Substitutional beryllium on the silicon site (BeSi) in 3C-SiC in F4̄3m (3C polytype, charge -1, spin 1/2, about C3v symmetry, nucleus: Si with 4 C at 1.86 to 1.90 Å, 4.87 Å from the atom with the most spin, mean of 3 alike) was studied in HSE06 (remark: the isotropic part lacks core polarization), where its Si-29 contact hyperfine constant equals -4.99 MHz and its ²⁹Si dipolar hyperfine coupling T (A∥ = a_iso + 2T) equals -1.62 MHz.